Simulation summary

Crystal & Space group & System & Method & Remark & Result \\
\hline
Ti2N & P42/mnm & V migration by the vacancy mechanism, on Ti's site, paired with a vacancy of Ti & RPBE on r2SCAN geometries & the same calculation in r2SCAN missed its lab check & activation energy of diffusion at a fixed vacancy concentration 2.54 eV \\
a-InGaO (In:Ga = 2:1) & - & O atom (bonded to 2 In and 2 Ga at 2.11 to 2.21 Å), defect-free quenched configuration #6 & r2SCAN with semicore states & such values missed their lab check; a learned potential made the glass & quadrupole coupling C_Q of ¹⁷O -2.76 MHz \\
short-circuited Ir(111)/Hf0.5Zr0.5O2(111)/Ir(111) capacitor with the film in the ferroelectric Pca2_1 phase & - & 6 cation planes thick, ordered alloy, fcc Ir strained to fit the film, abrupt single-domain model, polarization counted from cubic fluorite, with 1/2 O removed and 1/2 N added for each outermost cation at its top interface, polarized toward the top interface & RPBE on r2SCAN+rVV10 geometries & not checked against measurements & shift of the top interface's electron barrier from the stoichiometric interface's -0.49 eV \\
the product complex of the gas-phase ligand exchange Cu(dmap)2 + SiH2I2 → Cu(dmap)I + SiH2IOCH(CH2N(CH3)2)(CH3) & - & doublet; dmap: 1-dimethylamino-2-propoxide & ωB97X-D3(BJ) & - & Cu-N distance (bond that the reaction breaks) 2.14 Å; Cu-N Mayer bond order (bond that the reaction breaks) 0.45; Si-I distance (bond that the reaction breaks) 3.61 Å; Si-I Mayer bond order (bond that the reaction breaks) 0.09; Cu-I distance (bond that the reaction forms) 2.56 Å; Cu-I Mayer bond order (bond that the reaction forms) 0.83 \\